- the gas-phase reaction Ru(cyclo[CHCHCHCHN])(EtCp) + SiH(OSiH3)3 → RuH(cyclo[CHCHCHCHN]) + Si(OSiH3)3(cyclo[C(CH2CH3)CHCHCHCH]), second reactant: a molecular model of a hydride; surface modeled: silica: transition-state theory with Eckart tunneling on PW6B95-D3(BJ)//ωB97X-D3(BJ) (remark: not checked against measurements; in ωB97M-V at 300 °C it's limited by the products' separation, so only an upper bound) log10 of the high-pressure-limit rate constant (cm³ molecule⁻¹ s⁻¹) at 100 °C -57.1, log10 of the high-pressure-limit rate constant (cm³ molecule⁻¹ s⁻¹) at 200 °C -46.9, log10 of the high-pressure-limit rate constant (cm³ molecule⁻¹ s⁻¹) at 300 °C -40.2, log10 of the high-pressure-limit rate constant (cm³ molecule⁻¹ s⁻¹) at 400 °C -35.5
- alpha-aluminum(III) oxide, Cl–vacancy complex (Cl$_\text{O}$–V$_\text{Al}$), most stable geometry for each charge state: r2SCAN (remark: the supercell may bias an open shell's anisotropy; not checked against measurements) lowest eigenvalue of the elastic dipole tensor in charge state -1, with the Fermi level at the VBM (positive for lattice expansion) 9.0 eV, elastic dipole P$_{mid}$ (intermediate eigenvalue, positive for outward expansion of the crystal), charge -1, E$_F$ = VBM 12.2 eV, maximum eigenvalue of the elastic dipole tensor P$_{ij}$ for q = -1 and E$_F$ = E$_{VBM}$ (positive = expansive) 22.5 eV
- *RhF$_6$ → *RhF$_5$ + *F on CH$_3$*-precovered Rh(111), 6.0 CH$_3$* nm⁻², 1.01 nm² of surface per periodic cell: harmonic transition-state theory on rev-vdW-DF2 (remark: this method missed its lab check on clean surfaces' barriers; the search may have missed a lower arrangement of the layer; may be too fast, as any rise to the separated fragments isn't counted) base-10 logarithm of the forward reaction rate constant in s⁻¹ at 200 °C 6.3, base-10 logarithm of the forward reaction rate constant in s⁻¹ at 300 °C 7.4, base-10 logarithm of the forward reaction rate constant in s⁻¹ at 400 °C 8.2
- Si(100)-(2×1) slab with one OH at the same end of every dimer in a row and one H at the opposite end, C atom (in a molecule with no bond to the surface; bonded to 3 H and Si; one of 3 alike) of intact adsorbed SiMe3(OEt), at a coverage of 0.85/nm²: PBEsol ΔSCF on r2SCAN+rVV10 geometries (remark: its lab check passed, but had no case like this; the surface is metastable, as it has a lower form) C 1s binding energy (referenced to the vacuum level of the adsorbate-free surface, calibrated to one measured line) 289.53 eV
- Al(CH3CH(CH2)CH3)2(CH3O) adsorbed on Al-terminated D023-ZrAl3(110): rev-vdW-DF2 (remark: some starts fell apart, so it may be short-lived) Al–O bond distance in the adsorbate 1.88 angstrom, C–O bond distance in the adsorbate 1.43 angstrom
- amorphous gallium-zinc oxide (1:1 Ga:Zn), Zn atom (with a share of the trapped electrons; neighbours O at 2.00, 2.03 and 2.03 Å; nearest metal Ga at 2.36 Å; 2.88 Å from the defect) at interstitial H (charge -1; as a hydroxyl; nearest metals Ga at 2.5 Å, Ga at 2.6 Å, Zn at 2.6 Å, Zn at 2.9 Å and Zn at 3.4 Å): r2SCAN (remark: a learned potential made the glass; metals trap two of the electrons; includes a lasting rearrangement of the glass) defect-induced increase in the s-electron population of the atom's sphere 0.10
- Os [P63/mmc], free-standing 1.08 nm thick (0001) film, 5 atomic layers, with 7.7 N atoms/nm² adsorbed in an ordered layer on the top face, 300 K, current along [1-100]: r2SCAN (remark: not checked against measurements) width-normalized ballistic conductance at ΔE$_F$ = -0.2 eV 15.4 G₀/nm, width-normalized ballistic conductance at ΔE$_F$ = -0.1 eV 16.3 G₀/nm, width-normalized ballistic conductance at ΔE$_F$ = +0.1 eV 16.8 G₀/nm, width-normalized ballistic conductance at ΔE$_F$ = +0.2 eV 16.4 G₀/nm
- prereaction complex for gas-phase formation of BCl$_2$NHC(CH$_3$)$_3$ and HCl from BCl$_3$ and (CH$_3$)$_3$CNH$_2$ by protonolysis, multiplicity: singlet: ωB97M-V//ωB97X-D3(BJ) (remark: not checked against measurements) enthalpy relative to the separated reactants at 298 K -111.8 kJ mol⁻¹